[r²SCAN] Pb4SnSe5 (Immm), (100) surface, 8.6 Å film: surface energy σ = 0.27 J m⁻²